Q: What does PBE0-D3(BJ) on r2SCAN+rVV10 geometries give for the reaction Si-O + CH3OH → Si-OCH3 + H-O of one molecule with one Si-O bond in phosphosilicate glass (P/Si molar ratio 0.125, simulated as Si32P4O74) (for a single site chosen for its low-energy transition state, bond length 1.63 Å, the Si under attack bound to 4 O and the departing O to 1 P and 1 Si at 155° to that bond) (remark: the glass is a bond-switching model)?
A: The calculated gamma-point energy gap of the simulation cell before exposure to the molecule is 7.85 eV, the calculated Γ-point band gap of the supercell in the pre-reaction complex is 7.87 eV, the calculated gamma-point energy gap of the simulation cell at the TS geometry is 7.25 eV and the calculated E_g (supercell, Γ, product state) is 7.89 eV.

Q: What does one-shot HSE06 on r2SCAN+rVV10 orbitals and geometries give for an unsupported 8-cation-layer (011) slab cleaved from ferroelectric o-ZrO2 (Pca21) (polar c axis, bare surfaces) (remark: not checked against measurements; it may have no barrier to the lower form; only metastable; the k-mesh can miss a band edge)?
A: The ionisation energy of the positively polarised face is 5.49 eV, the ionization energy of the negative polar surface is 7.20 eV, the electron affinity of the positive polar surface is 1.50 eV, the EA (negative polar face) is 3.20 eV and the calculated band-gap energy (counting any surface states) is 4.0 eV.

Q: What does LAK on r2SCAN geometries give for a Ga atom (bonded to 4 O; 3.77 Å from the defect) at interstitial H (charge +1; as a hydroxyl; nearest metals Zn at 2.3 Å, In at 2.6 Å, Ga at 2.8 Å, Zn at 2.9 Å and Ga at 2.9 Å) in amorphous In-Ga-Zn oxide (In:Ga:Zn = 1:3:2) (remark: such values missed their lab check; a learned potential made the glass; includes a lasting rearrangement of the glass)?
A: The gallium-71 quadrupolar coupling C_Q is -8.8 MHz.

Task: estimate the HSE06 result for the Sr_Hf-Vac_O associate in HZO in Pc (atomically ordered alloy, global-minimum geometry for each charge state q) (remark: not checked against measurements).
Answer: formation energy change ΔE_form at the VBM for defect charge -2 and a -1.5% hydrostatic change in cell volume 227 meV, formation energy change ΔE_form at the VBM for defect charge -2 and a +1.5% hydrostatic change in cell volume -221 meV, formation energy at -2% (001) biaxial strain relative to the unstrained crystal, charge state -2, Fermi level at the valence band maximum 314 meV, formation energy at +2% (001) biaxial strain relative to the unstrained crystal, charge state -2, Fermi level at the valence band maximum -343 meV, formation energy relative to the unstrained crystal at -1% strain under [100] uniaxial stress, charge -2, Fermi energy at the valence band edge 11 meV and formation energy relative to the unstrained crystal at +1% strain under [100] uniaxial stress, charge -2, Fermi energy at the valence band edge -16 meV

Task: estimate the r2SCAN result for the C_P-C_P associate in zinc-blende indium phosphide (charge +2, Cs symmetry, local vibrational mode: the highest of 5, mainly a stretch of C-C).
Answer: ¹²C→¹³C isotope shift of the harmonic frequency with both defect C atoms substituted -73.2 cm^-1

Q: What does r2SCAN+rVV10 give for an isolated Co adatom on Al(111) with 25% Si in the top layer (remark: the adatom is metastable, as it's lower once it enters or rearranges the surface; it's partly embedded in the top layer; the added element's arrangement is assumed)?
A: The energy change for site exchange with a surface atom is -1.349 eV.

Q: What does HISS give for Si on Ga's site with added H near the interface of pseudomorphic Al0.25Ga0.75N on GaN(0001) (3.6 Å into the GaN from its (0001) gallium-face interface with Al0.25Ga0.75N (interface 1)) (remark: one site in one model; the passivant doesn't stay bonded at the defect; not checked against measurements)?
A: The energy gain on capture of a free H atom (positive if bound) without change of the charge state +1 is -0.92 eV, the energy cost of removing the bound H as a free atom with the Fermi energy at the valence band edge E_v of GaN is 3.10 eV and the binding energy relative to an isolated H atom with the Fermi level at midgap of GaN (positive = bound) is 1.08 eV.

Q: What does RPBE ΔSCF on r2SCAN+rVV10 geometries give for a C atom (bonded to 3 H and C; one of 6 alike) of intact adsorbed SiH2(NHtBu)2 on bare NiSi(010), in the setting Pnma, whose b is the shortest axis (coverage 0.44 per nm²) (remark: not checked against measurements; the thin slab distorts; the surface is metastable, as it has a lower form; the hole is probably overscreened in this small cell)?
A: The core-level C 1s binding-energy shift (relative to C bonded to 3 H and C in gaseous SiH2(NHtBu)2, after adding the adsorbate-free surface's work function) is 0.02 eV.

Task: estimate the RPBE on rescaled rev-vdW-DF2 geometries result for a single S_N substitutional defect in the first atomic layer of TiN(100) (sulfur relaxes away from the ideal site) (remark: the same calculation in rev-vdW-DF2 missed its lab check on pure metals).
Answer: substitution energy (S taken from gaseous H2S minus H2, N returned to gaseous NH3 minus 3/2 H2) -1.20 eV and energy of segregation from the corresponding site 4.3 Å deep to this site (negative if favorable) -3.65 eV

Task: estimate the PBE0-D3(BJ)/SMD//B3LYP-D4 result for the wet-etch step in which HF and H3O⁺ in water jointly break the Zr-O bond of the ZrO2 cluster model Zr(OH)F2-OZr(OH)3 (3 additional explicit water molecules, 1 M preassociated etchant, incoming ligand binds to the metal first) (remark: this method missed its lab check; includes the metal's uptake of water; the metal may hold too few waters; forms with a further bridge, which can be much lower, were left out).
Answer: ΔG(separated reactants → product complex) at 25 °C -127.5 kJ/mol

Q: What does RPBE//r2SCAN+rVV10 give for the etch step *InCl + Cl2(g) → *InCl-Cl + Cl (on 1 As), where Cl is shared with In (Cl2 splitting its Cl-Cl bond; once the site has reacted with 1 Cl2) on InAs(110) at zero adsorbate coverage (1.57 nm² surface cell) (remark: not checked against measurements; a barrierless path may exist; a higher saddle may lie on the way; a lower path may exist; the saddle covers only a later part of the step)?
A: The E_TS − E_IS is 0.49 eV and the transition-state energy vs. reactants at infinite separation is -1.47 eV.

Task: estimate the r2SCAN+rVV10 result for the band of the O-H stretch of weakly hydrogen-bonded OH bonded to two Hf (the higher in wavenumber of 2 such; one mode per cell) at the reacting site after the step O-H* + (O)2HfCl2* → (O)3HfCl* + HCl (earlier: HfCl4 binds at O-H and loses Cl as HCl, then the grafted group loses Cl as HCl to another O-H; one surface proton had also moved) on hydroxylated m-HfO2(001) with 7.6 bridging OH/nm² (cell area 1.1 nm²) (remark: such values missed their lab check in r2SCAN+rVV10; the product may have lower forms).
Answer: vibrational frequency in the harmonic approximation 3722 cm^-1 and ν̃_harm with H replaced by ²H 2710 cm^-1

Task: estimate the RPBE result for Re diffusion along the Σ = 9 (114)[1-10] symmetric tilt boundary in body-centered cubic Mo (remark: the same calculation in r2SCAN missed its lab check).
Answer: activation enthalpy of diffusion in the [1-10] direction, including any defect formation enthalpy 2.49 eV, activation enthalpy of diffusion in the [22-1] direction, including any defect formation enthalpy 2.65 eV, activation energy in the easiest direction minus the bulk value -1.56 eV and difference between grain-boundary and bulk activation energies plus segregation energy (lowest-barrier direction) -2.09 eV

Q: What does rev-vdW-DF2 give for CH2NH2* → CHNH2* + H* on the Al-terminated D0₂₃ ZrAl3(110) surface?
A: The d(C–H) at the transition state for the bond being cleaved is 1.69 Å, the magnitude of the imaginary vibrational wavenumber at the saddle point, slab kept rigid is 984 cm^-1, the Bader charge on the adsorbate in the transition state (net) is -1.59 e and the ΔZPE‡ (forward) is -0.19 eV.

Q: What does ωB97M-V/SMD//B3LYP-D4 give for the Ga2O3 cluster model GaF2(H2O)-OGa(OH)2(H2O) in the intermediate state of its Ga–O bond-breaking reaction with HF in water (3 further explicit waters, etchant at 1 mol/L, a path on which the metal first binds the new group; at this point: with the bond whole and a new group other than water on the metal)?
A: The Wiberg bond order between the central Ga and the leaving O is 0.40.

Q: What does harmonic transition-state theory on r2SCAN+rVV10//rev-vdW-DF2 give for scission of surface-bound IrCl(CO)3 into surface-bound IrCl(CO)2 and CO on Ir(111) predosed with Si to 7.8 atoms/nm² (surface cell area 1.03 nm²) (remark: the same calculation in rev-vdW-DF2 missed its lab check on clean surfaces' barriers; a bond is so stretched that an adsorbate may be little more than its pieces; it may split as it lands; the barrier may be far too high, as the path may not begin at the reactant's lowest pose; only an estimate, as no saddle converged; may be too fast, as any rise to the separated fragments isn't counted)?
A: The lg(k_fwd/s⁻¹) at 200 °C is 6.2, the lg(k_fwd/s⁻¹) at 300 °C is 7.4 and the lg(k_fwd/s⁻¹) at 400 °C is 8.2.

Task: estimate the LAK on r2SCAN geometries result for Sb-substituted rutile GeO2 (P42/mnm) ([Sb] = 2.2×10²¹ cm⁻³, 6.25% of Ge sites) (neutral dopants on a regular lattice, r2SCAN cell of the dopant-free crystal, SOC off) (remark: not checked against measurements).
Answer: relative band velocity at E_F (doped/undoped, with the dopant-array band-folding correction) 0.99, spectral weight of the band crossing E_F after unfolding 89 %, antimony admixture in the band at the Fermi energy 14 % and site-projected band weight at the Fermi surface (replaced atom, before doping) 3.4 %

Q: What does ωB97M-V/SMD//B3LYP-D4 give for the oxidative attack of aqueous H2O2, accompanied by the F⁻ ion, on the Si–Ge bond of the SiGe model cluster SiH3-GeH3 (3 more explicit waters, c(etchant) = 1 mol/L, etchant preassembled, oxidation in multiple steps) (remark: this method missed its lab check)?
A: The electronic complexation energy (reactant complex minus separated reactants) is -17.2 kJ/mol, the relative electronic energy of TS1 (Si–O formation and 2 H transfers, separated reactants taken as zero) is 36.7 kJ/mol, the relative electronic energy of the adduct intermediate (separated reactants set to zero) is 27.9 kJ/mol, the relative electronic energy of TS2 (Ge-O forming, Si-Ge breaking, O-O breaking, H transfer) vs. separated reactants is 63.5 kJ/mol and the E_elec(PC) rel. to isolated reactants is -450.2 kJ/mol.

Q: What does G0W0@ωB97X-D3(BJ)//ωB97X-D3(BJ) give for gaseous CF2ICF2I (name: tetrafluoro-1,2-diiodoethane) (remark: not checked against measurements)?
A: The E_B of occupied level 13 (numbered from the HOMO, degenerate levels grouped) is 20.4 eV, the E_B of occupied level 14 (numbered from the HOMO, degenerate levels grouped) is 20.5 eV, the E_B of occupied level 15 (numbered from the HOMO, degenerate levels grouped) is 21.8 eV, the E_B of occupied level 16 (numbered from the HOMO, degenerate levels grouped) is 22.0 eV, the E_B of occupied level 17 (numbered from the HOMO, degenerate levels grouped) is 23.6 eV and the E_B of occupied level 18 (numbered from the HOMO, degenerate levels grouped) is 25.7 eV.

Task: estimate the detailed balance with unit sticking on rev-vdW-DF2 result for Al(MeC(NMe)2)(CH3)2 adsorbed on Al-terminated RuAl(100) (Me-amd: N,N'-dimethylacetamidinate) (remark: this method missed its lab check on binding energies).
Answer: log10(k_des/s⁻¹) at 200 °C 2.9

Task: estimate the r2SCAN result for an O atom (bonded to 1 In and 2 Ga; 3.40 Å from the defect) at an O vacancy (charge +2; the missing O was bonded to 2 Ga and 1 Zn; nearest metals Ga at 2.0 Å, Zn at 2.1 Å, Zn at 2.7 Å, Ga at 3.2 Å and Ga at 3.2 Å) in amorphous In-Ga-Zn-O (In:Ga:Zn = 2:3:1) (remark: such values missed their lab check; a learned potential made the glass; includes a lasting rearrangement of the glass; the sign means little, as η is near 1).
Answer: ¹⁷O quadrupolar coupling constant C_Q -5.53 MHz and EFG tensor asymmetry 0.99

Q: What does r2SCAN + transition-state theory with a kT/h prefactor give for oxygen vacancy (V_O) in the vicinity of the SiO2/Ge(001) interface (0.5 Å into the amorphous SiO2 from interface 1, total charge +1, reaction: Si-H-Ge → Si-Ge + H on a nearby anion) (remark: one path at one site in one model; the products have a lower arrangement; not checked against measurements)?
A: The log10(k_rev/s⁻¹) with zero-point energy correction at 125 °C is -7.5 and the log10(k_rev/s⁻¹) with zero-point energy correction at 400 °C is 1.1.

Q: What does PBEsol on rescaled r2SCAN geometries give for a freestanding 1.41-nm-thick (112)-oriented thin film of Al3Hf in I4/mmm (TiAl3-type structure, 6-atomic-layer film) (remark: not checked against measurements)?
A: The per-atom excess energy E_exc vs. bulk (0 K) is 0.256 eV atom⁻¹ and the excess energy per unit nominal surface area at 0 K is 1.70 J/m².

Task: estimate the r2SCAN+rVV10 on rescaled r2SCAN geometries result for C migration by the interstitial mechanism in Ta2N in P-31m (at rest C takes a site of N and pushes that atom out) (remark: not checked against measurements; the lowest interstitial has a host atom off its site, which may take a high barrier to reach; in the undisturbed crystal it would dissolve less, bind to vacancies more strongly and perhaps move faster; reaching this path from the most stable site may cost more).
Answer: classical (001) in-plane migration barrier (no ZPE) 3.22 eV and diffusion barrier in the (001) plane with r2SCAN zero-point correction 3.18 eV